Calculated properties

- NiCuAu (space group C2/m): r²SCAN product of resistivity and electron mean free path along the least favourable axis 13.4 ×10⁻¹⁶ Ω m²
- ErPt₃Al₅ (space group Pnma): r²SCAN product of resistivity and electron mean free path along the least favourable axis 35.7 ×10⁻¹⁶ Ω m²
- Ga₁₃Al₃ (space group P1): r²SCAN product of resistivity and electron mean free path along the least favourable axis 10.1 ×10⁻¹⁶ Ω m²
- Ti6Co5Pt (space group Immm): r²SCAN product of resistivity and electron mean free path along the least favourable axis 15.3 ×10⁻¹⁶ Ω m², degree of transport spin polarisation 32 %
- Co₂Pd (space group I4/mmm): r²SCAN product of resistivity and electron mean free path along the least favourable axis 8.80 ×10⁻¹⁶ Ω m², degree of transport spin polarisation 43 %
- Ga₂CrTe₄ (space group P3̄m1): r2SCAN+rVV10 product of resistivity and electron mean free path along the least favourable axis 57.0 ×10⁻¹⁶ Ω m², degree of transport spin polarisation 11 %
- CaRhIn2 (space group Cmcm): r²SCAN product of resistivity and electron mean free path along the least favourable axis 26.9 ×10⁻¹⁶ Ω m²
- MnPt₅Ag₂ (space group I4/mmm): r²SCAN product of resistivity and electron mean free path along the least favourable axis 26.7 ×10⁻¹⁶ Ω m², degree of transport spin polarisation 25 %
- ZnGa₂Bi₂ (space group P4/mbm): r²SCAN product of resistivity and electron mean free path along the least favourable axis 10.5 ×10⁻¹⁶ Ω m²
- La₅Ag₂Zn (space group I4/mcm): r²SCAN product of resistivity and electron mean free path along the least favourable axis 23.4 ×10⁻¹⁶ Ω m², degree of transport spin polarisation -1 %
- SrIn (space group I4/mmm): r²SCAN product of resistivity and electron mean free path along the least favourable axis 43.9 ×10⁻¹⁶ Ω m²
- Sm₅Tl₃ (space group I4/mcm): r²SCAN product of resistivity and electron mean free path along the least favourable axis 72.6 ×10⁻¹⁶ Ω m², degree of transport spin polarisation 18 %
- Y₈C₃Se₃S (space group R3̄m): r²SCAN product of resistivity and electron mean free path along the least favourable axis 51.3 ×10⁻¹⁶ Ω m²
- MoCr2Rh5 (space group I4/mmm): r²SCAN product of resistivity and electron mean free path along the least favourable axis 7.10 ×10⁻¹⁶ Ω m²
- La₂In₂Ge (space group Cmcm): r²SCAN product of resistivity and electron mean free path along the least favourable axis 77.3 ×10⁻¹⁶ Ω m², degree of transport spin polarisation 20 %
- Y2Mg5 (space group Ibam): r²SCAN product of resistivity and electron mean free path along the least favourable axis 20.4 ×10⁻¹⁶ Ω m²
- LaPd₅Ga₂ (space group Immm): r²SCAN product of resistivity and electron mean free path along the least favourable axis 21.3 ×10⁻¹⁶ Ω m²
- Y₅MgZn₄ (space group P4/mmm): r²SCAN product of resistivity and electron mean free path along the least favourable axis 22.7 ×10⁻¹⁶ Ω m²
- SrCaNi4Ge2 (space group P-6m2): r²SCAN product of resistivity and electron mean free path along the least favourable axis 75.4 ×10⁻¹⁶ Ω m²
- Ca₂Cu₂In (space group C2/c): r²SCAN product of resistivity and electron mean free path along the least favourable axis 20.1 ×10⁻¹⁶ Ω m²
- Sr₂IrPt₃Ge₄ (space group P4̄m2): r²SCAN product of resistivity and electron mean free path along the least favourable axis 130 ×10⁻¹⁶ Ω m²
- Co₂Ni (space group C2/m): r²SCAN product of resistivity and electron mean free path along the least favourable axis 9.38 ×10⁻¹⁶ Ω m², degree of transport spin polarisation 66 %
- Hf4Ni3Cu (space group Pmm2): r²SCAN product of resistivity and electron mean free path along the least favourable axis 25.4 ×10⁻¹⁶ Ω m²
- Sr₂NiCu₃Sn₄ (space group P4̄m2): r²SCAN product of resistivity and electron mean free path along the least favourable axis 38.7 ×10⁻¹⁶ Ω m²